DFT results

Within GGA-PBEsol, fcc cesium (cell and coordinates from the r²SCAN meta-GGA) is found to have a specific Sharvin conductance, (001) plane of 0.227 ×10¹⁵ S/m², a specific Sharvin conductance, (110) plane of 0.241 ×10¹⁵ S/m² and a specific Sharvin conductance, (111) plane of 0.235 ×10¹⁵ S/m².
An O atom (neighbours Ga at 1.91 Å (which has 4 O), Zn at 1.98 Å (4 O), Zn at 2.06 Å (4 O), In at 2.27 Å (5 O); 2.33 Å from the defect) at an O vacancy (charge +2; the missing O was bonded to 1 Ga and 2 Zn; nearest metals Zn at 2.2 Å, Ga at 2.3 Å, Zn at 2.5 Å, Zn at 3.1 Å and Ga at 3.7 Å) in low-density amorphous structure of InGaZnO4 at 5.53 grams per cubic centimetre was studied in r²SCAN (remark: such values missed their lab check; a learned potential made the glass; the sign means little, as η is near 1), where its NQCC C_Q for ¹⁷O equals 1.73 MHz and its EFG asymmetry parameter η equals 0.92.
Within r²SCAN, an As(N) center in orthorhombic silicon carbodiimide nitride (Si2CN4) (Aea2) (substitutional site 8b, coordination number 1 with C ligands, mean bond length at the site 1.21 Å) (remark: this charge state isn't settled) is found to have a closest arsenic–carbon distance, charge state -2 of 1.91 Å and a displacement of As from the lattice site in charge state -2 of 0.59 Å.
the aqueous cleavage of the Si-N bond of Si(NHSiH3)2(NH2)-NHSiH3 (a cluster model of silicon nitride) by HF2⁻ (3 further explicit waters, etchant at 1 mol/L, associative path) was studied in r²SCAN-D4/SMD//B3LYP-D4 (remark: this method missed its lab check), where its ΔG of the reactant complex vs. separated reactants (25 °C) equals 10.3 kJ mol⁻¹, its Gibbs free energy of the first transition state (Si-F bond formation) relative to the separated reactants at 25 °C equals 26.8 kJ mol⁻¹, its ΔG(INT1, adduct) at 25 °C relative to separated reactants equals -39.9 kJ mol⁻¹, its Gibbs free energy change from the isolated reactants to the second transition state (involving 2 H transfers) at 25 °C equals 28.3 kJ mol⁻¹, its ΔG(IM2) relative to isolated reactants (adduct, T = 25 °C) equals 30.2 kJ mol⁻¹ and its G(INT3, adduct) − G(separated reactants) at 25 °C equals 3.2 kJ mol⁻¹.